* CsRb2LuF6 in Fm-3m: r2SCAN (remark: without LO-TO splitting) highest-frequency Γ mode without LO–TO splitting 515 cm-1
* BaInSbO in Pmn21: r2SCAN density 5.66 g/cc, decomposition energy (negative if stable) -60 meV per atom, cohesive energy 4.04 eV atom⁻¹